At the rVV10 level, La substituting for U in UAs (Fm-3m) (1 in 16) shows a density of states within about 0.4 eV of the Fermi level of 2.447 states/eV per atom, a spin polarisation near the Fermi level of 76.62 %, a net spin moment of the cell of 37.89 μB and a largest spin moment on one atom of 2.174 μB.
At the DFT-PBEsol level, Hf substituting for Zr (12-fold site) in Zr3TiRh4 (P4/mmm) (1 in 12) shows a density of states within about 0.4 eV of the Fermi level of 0.986 states/eV per atom.
At the DFT-r2SCAN level, a Cd_{Cu} center in hexagonal Ba2CuZn (P63/mmc, hexagonal) (substitution level 1/8) shows a density of states within about 0.4 eV of the Fermi level of 0.862 states/eV per atom.
At the rev-vdW-DF2 level, a neutral V_{N} center in rhombohedral Ti2PdN (R-3m, rhombohedral) (calculated in a cell of 28 atoms) (remark: doubtful: the average over energy may be far from the value at the Fermi level itself, and can even change the other way) shows a density of states within about 0.4 eV of the Fermi level of 0.780 states/eV per atom.
According to DFT-r2SCAN, monoclinic Mo4Mn5CrFe2 (C2/m, monoclinic) (remark: doubtful: the average over energy may be far from the value at the Fermi level itself, and can even change the other way) has a density of states within about 0.4 eV of the Fermi level of 1.175 states/eV per atom.
According to DFT-PBEsol, a Cd_{Ga} center in cubic Ca3GaO (Pm-3m, cubic) (substitution level 1/8) has a density of states within about 0.4 eV of the Fermi level of 0.561 states/eV per atom.
At the HLE17 level, TiNiSi (P-62m) shows a density of states within about 0.4 eV of the Fermi level of 0.734 states/eV per atom.
At the DFT-r2SCAN level, a neutral Mg vacancy (site 2 of 3) in Mg3Zr2Ga3 (Pmmm) (32-atom cell) shows a density of states within about 0.4 eV of the Fermi level of 0.344 states/eV per atom.
At the DFT-r2SCAN level, Sn substituting for Zn in Y4Ag3Zn (P4/mmm) (1 in 4) shows a density of states within about 0.4 eV of the Fermi level of 0.714 states/eV per atom.
At the DFT (LDA) level, Sb substituting for Fe in FeB (Cmcm) (1 in 12) shows a density of states within about 0.4 eV of the Fermi level of 0.803 states/eV per atom, a spin polarisation near the Fermi level of -44.69 %, a net spin moment of the cell of 13.2 μB and a largest spin moment on one atom of 1.480 μB.
At the DFT-r2SCAN level, orthorhombic ZrTl2Ga (Fmmm, orthorhombic) shows a density of states within about 0.4 eV of the Fermi level of 0.345 states/eV per atom, a shear modulus (Hill average) of 41.83 GPa, a Young's modulus (Hill average) of 106.9 GPa, a Poisson's ratio (Hill average) of 0.278, a longitudinal speed of sound in a polycrystal of 3.551 km/s and a transverse speed of sound in a polycrystal of 1.968 km/s.
At the DFT-HSE06 level, a neutral Zn_{Cr} center in tetragonal CrIr2Zn (P4/mmm, tetragonal) (calculated in a cell of 32 atoms) shows a density of states within about 0.4 eV of the Fermi level of 0.447 states/eV per atom.
According to AM05, a Ca_{Sr} center in orthorhombic SrAuAg (Pnma, orthorhombic) (substitution level 1/8) has a density of states within about 0.4 eV of the Fermi level of 0.350 states/eV per atom.
According to DFT-r2SCAN, a neutral V_{P} center in tetragonal YbNi4P2 (P42/mnm, tetragonal) (calculated in a cell of 28 atoms) (remark: doubtful) has a density of states within about 0.4 eV of the Fermi level of 1.818 states/eV per atom.
At the GAM level, Ag substituting for Ti in Ti2In5 (P4/mbm) (1 in 8) shows a density of states within about 0.4 eV of the Fermi level of 0.684 states/eV per atom.
At the HSEsol level, a Ge_{Si} center in trigonal Al5Si (P31m, trigonal) (substitution level 1/12) shows a density of states within about 0.4 eV of the Fermi level of 0.377 states/eV per atom.